Simulation summary

(1 0 0)-oriented Co₂Cu₅ surface (C2/m), d_slab = 8.2 Å; GGA-PBEsol; electron work function 4.8 eV
Ag3SiTe4 (Pmn21), (010) surface, 7.6 Å film; r²SCAN; electron work function 5.4 eV
(101̄0)-oriented NbCrP surface (P6̄2m), d_slab = 5.5 Å; HSE (remark: doubtful); electron work function 4.0 eV
(112̄0)-oriented Mo₃Ru₂Ni surface (P6̄m2), d_slab = 8.2 Å; GGA-PBEsol; electron work function 4.2 eV
(1 1 0)-oriented Nb₂MoZn surface (P4/mmm), d_slab = 6.9 Å; r²SCAN; electron work function 4.6 eV
CoPdNi2 (R3m), (11-20) surface, 5.1 Å film; r²SCAN; electron work function 4.5 eV
(1 0 0)-oriented SrMgZnGe₂ surface (I4̄m2), d_slab = 10.9 Å; GGA-PBEsol; electron work function 3.6 eV
(112̄0)-oriented BaRh₂Zn surface (R3m), d_slab = 8.7 Å; HISS+SOC; electron work function 3.0 eV
(1 1 0)-oriented TaFeRhZn surface (F4̄3m), d_slab = 6.4 Å; GGA-PBEsol (remark: doubtful); electron work function 4.8 eV
(1 0 0)-oriented CoPt₄Cu₅ surface (P1̄), d_slab = 8.5 Å; r²SCAN; electron work function 4.9 eV
(0 0 1)-oriented La₄YSe₅ surface (I4/m), d_slab = 6.0 Å; HSE12s; electron work function 2.7 eV
Mo₃Re₂S₇Te₃ (Cm), 2D sheet, number of layers: 2; rVV10 (remark: doubtful); electron work function 5.2 eV
CdO, film with its surfaces parallel to the (110) planes, approximately 11 Å thick, with Hg on the outermost Cd sites; MS0; electron work function 5.3 eV
(1 0 0)-oriented CaPt₂AlSi surface (P4/nmm), d_slab = 4.1 Å; HSE12 (remark: doubtful); electron work function 3.5 eV
(112̄0)-oriented Zr₃C₂ surface (R3̄m), d_slab = 9.9 Å; v2-sregTM; electron work function 3.1 eV
HfZr2Ag (P4/mmm), (110) surface, 8.9 Å film; GGA-PBEsol; electron work function 3.9 eV
ZrS₃, chlorine replacing sulfur (3-fold site) in a sheet, doped with 8.33% chlorine; GGA-PBEsol (remark: doubtful); electron work function 5.7 eV
(1 0 0)-oriented NbRu₅ surface (Cmmm), d_slab = 7.6 Å; optB86b-vdW; electron work function 4.8 eV
(1 1 0)-oriented IrGaGe₂ surface (Cmcm), d_slab = 10.7 Å; HSE; electron work function 4.5 eV
Zr₃Pt₃ZnAl₂, film with its surfaces parallel to the (010) planes, ~12 Å thick ({10-10} of the parent hexagonal lattice); SCAN+rVV10; electron work function 4.1 eV
(0 1 0)-oriented SrAu₂Sn₂ surface (P2₁/m), d_slab = 6.9 Å; HSEsol; electron work function 3.9 eV
Y₅P₄S, film with its surfaces parallel to the (100) planes, ≈9-Å-thick layer, film plane {310} in the underlying cubic frame; HSE; electron work function 3.3 eV
(101̄1)-oriented Sr₄S₃ surface (R3̄m), d_slab = 3.6 Å; r²SCAN; electron work function 2.7 eV
Ga8Sn (I4/mmm), (110) surface, 6.1 Å film; r²SCAN; electron work function 4.6 eV